Simulation summary

According to r2SCAN meta-GGA, ZnMg5Te6 (P-31m, #162) (uniaxial ε_[0001] = +2%, ε⊥ = 0) has a lowest optical phonon at the zone centre (negative if imaginary) of 25.05 cm⁻¹.
At the mTASK level, CBrN (Pmmn, #59) (at 6 GPa) shows a theoretical smallest direct gap of 6.310 eV.
According to DFT (PBEsol), B4PAs2Sb (Pmm2, #25) (remark: doubtful) has a hole mass (harmonic mean over directions) of 0.260 m_e.
According to DFT (PBEsol), Ni5Mn (Cmmm, #65) (under +3.38% shear between [100] and [010]) (remark: without LO-TO splitting) has a highest zone-center phonon frequency of 293 cm-1.